Computed values

Crystal & System & Theory & Remark & Total energy minus that of the polar structure [meV per 5-atom cell] \\
\hline
α-In2Se3-structured AlGaSeTe2 monolayer ordered Te-Al-Se-Ga-Te from its bottom face & the polar form is the one with its fourfold metal below, in the reversed form with its fourfold metal above, on the polar form's lattice & DFT (r2SCAN) & not checked against measurements; the gap closes away from the polar form, so it's sensitive to the k-mesh; the polar form is unstable & -306.70 \\
single-layer α-In2Se3-structured In2SSe2 with atomic planes S/In/Se/In/Se from the bottom up & the polar form is the one with its fourfold metal below, in a form that is polar, but stacked as AbBaC, on the polar form's lattice & DFT (r2SCAN) & not checked against measurements & 2.96 \\
an α-In2Se3-type monolayer of In2SeTe2 (Se-In-Te-In-Te from the bottom) & the polar form is the one with its fourfold metal below, in a form with sixfold metals and the middle anion off-centre, on the polar form's lattice & r2SCAN+rVV10 & not checked against measurements; rough, as the gap is nearly or fully closed & -1.87 \\
single-layer α-In2Se3-structured Ga2SSe2 with atomic planes S/Ga/Se/Ga/Se from the bottom up & the polar form is the one with its fourfold metal below, in a form with sixfold metals and the middle anion centred (AbCaB), on the polar form's lattice & DFT-PBEsol & not checked against measurements & 293.32 \\
an α-In2Se3-type monolayer of Al2S2Se (S-Al-S-Al-Se from the bottom) & the polar form is the one with its fourfold metal below, in a form with sixfold metals and the middle anion off-centre, on its own relaxed lattice & DFT-PBEsol & not checked against measurements & 54.53 \\
monolayer Al2O3 in the α-In2Se3 structure & in a form with sixfold metals and the middle anion centred (AbCaB), on its own relaxed lattice & r2SCAN+rVV10 & not checked against measurements & -53.26 \\
α-In2Se3-type monolayer of Al2SSe2 (Se-Al-S-Al-Se from the bottom) & in a form with sixfold metals and the middle anion centred (AbCaB), on its own relaxed lattice & DFT (LDA) & not checked against measurements & 195.02 \\
α-In2Se3-type monolayer of In2S2Se (S-In-S-In-Se from the bottom) & the polar form is the one with its fourfold metal below, in a form with sixfold metals and the middle anion centred (AbCaB), on its own relaxed lattice & DFT (LDA) & not checked against measurements & 14.80 \\